Computed values

silicon(IV) oxide (P3_121) by a learned potential, quasi-harmonic to first order, on a structure that the potential relaxed and DFT didn't → coefficient of linear thermal expansion parallel to c at 300 K (machine learning force field) 5.7 ×10⁻⁶ K⁻¹; vs experiment: SiO2 (quartz, P3121): linear thermal expansion coefficient 7.8 10⁻⁶/K (along c, 298 K)
Cu2AlBS4 (I-4) by a learned potential, quasi-harmonic to first order, on a structure that the potential relaxed and DFT didn't → coefficient of linear thermal expansion parallel to c at 300 K (machine learning force field) -0.8 ×10⁻⁶ K⁻¹